| formula | system | theory | shortest Co–O bond length (central atom to ligand) [Å] | longest centre–ligand distance r_max(Co–O) [Å] | shortest Co–C bond length (central atom to ligand) [Å] | longest centre–ligand distance r_max(Co–C) [Å] | smallest C4H6-Co-O angle [degrees] | largest C4H6-Co-O angle [degrees] |
|---|---|---|---|---|---|---|---|---|
| gaseous Co(acac)(C4H6) | name: (acetylacetonato)(butadiene)cobalt | ωB97X-D3(BJ) | 1.908 | 1.998 | 2.082 | 2.161 | 115 | 149 |